Simulation summary

Q: What does r2SCAN meta-GGA give for orthorhombic Sc₂Pd₂Si₃ (space group #63)?
A: The intensity reflection coefficient at 450 nm is 46 %, the intensity reflection coefficient at 550 nm is 50 %, the intensity reflection coefficient at 633 nm is 51 % and the intensity reflection coefficient at 650 nm is 51 %.

Task: estimate the r2SCAN meta-GGA result for monoclinic Y₃NiPd₂ (space group #11).
Answer: intensity reflection coefficient at 450 nm 48 %, intensity reflection coefficient at 550 nm 53 %, intensity reflection coefficient at 633 nm 55 % and intensity reflection coefficient at 650 nm 55 %

Task: estimate the r2SCAN+rVV10 result for cubic La₃SbI₃ (space group #214).
Answer: intensity reflection coefficient at 450 nm 15 %, intensity reflection coefficient at 550 nm 15 %, intensity reflection coefficient at 633 nm 18 % and intensity reflection coefficient at 650 nm 18 %

Q: What does r2SCAN meta-GGA give for tetragonal WNi₂Zn (space group #123)?
A: The intensity reflection coefficient at 450 nm is 48 %, the intensity reflection coefficient at 550 nm is 56 %, the intensity reflection coefficient at 633 nm is 61 % and the intensity reflection coefficient at 650 nm is 61 %.

Q: What does r2SCAN+rVV10 give for rhombohedral La₄GeS₃ (space group #166)?
A: The intensity reflection coefficient at 450 nm is 28 %, the intensity reflection coefficient at 550 nm is 28 %, the intensity reflection coefficient at 633 nm is 24 % and the intensity reflection coefficient at 650 nm is 23 %.

Q: What does r2SCAN meta-GGA give for tetragonal BaCa₂Mg₂ (space group #127)?
A: The intensity reflection coefficient at 450 nm is 49 %, the intensity reflection coefficient at 550 nm is 58 %, the intensity reflection coefficient at 633 nm is 60 % and the intensity reflection coefficient at 650 nm is 61 %.

Task: estimate the r2SCAN meta-GGA result for Y6ZnIn5 (space group Cmmm).
Answer: intensity reflection coefficient at 450 nm 60 %, intensity reflection coefficient at 550 nm 58 %, intensity reflection coefficient at 633 nm 60 % and intensity reflection coefficient at 650 nm 61 %

Q: What does r2SCAN+rVV10 give for ScTe2 (space group C2/m)?
A: The intensity reflection coefficient at 450 nm is 47 %, the intensity reflection coefficient at 550 nm is 44 %, the intensity reflection coefficient at 633 nm is 44 % and the intensity reflection coefficient at 650 nm is 44 %.

Task: estimate the r2SCAN meta-GGA result for BaPtIn3 (space group P4/nmm).
Answer: intensity reflection coefficient at 450 nm 50 %, intensity reflection coefficient at 550 nm 62 %, intensity reflection coefficient at 633 nm 60 % and intensity reflection coefficient at 650 nm 61 %

Q: What does r2SCAN meta-GGA give for tetragonal SrPd₂Sn₂ (space group #139)?
A: The intensity reflection coefficient at 450 nm is 36 %, the intensity reflection coefficient at 550 nm is 45 %, the intensity reflection coefficient at 633 nm is 58 % and the intensity reflection coefficient at 650 nm is 60 %.

Q: What does r2SCAN meta-GGA give for tetragonal Cu₃CoS₄ (space group #121)?
A: The intensity reflection coefficient at 450 nm is 38 %, the intensity reflection coefficient at 550 nm is 51 %, the intensity reflection coefficient at 633 nm is 50 % and the intensity reflection coefficient at 650 nm is 50 %.

Task: estimate the r2SCAN+rVV10 result for rhombohedral Ca₃Te₂ (space group #166).
Answer: intensity reflection coefficient at 450 nm 17 %, intensity reflection coefficient at 550 nm 20 %, intensity reflection coefficient at 633 nm 18 % and intensity reflection coefficient at 650 nm 17 %